First-principles data

* Al4 Fe1 Th1 (No. 63): r2SCAN meta-GGA theoretical band gap 0.0 eV
* Ag2 Cd1 S3 Se1 Si1 (No. 8): the Wannier-Mott model (on r²SCAN's masses and permittivity) binding energy of the exciton by the Wannier-Mott model 0.051 eV, radius of the exciton by the Wannier-Mott model 23.1 Å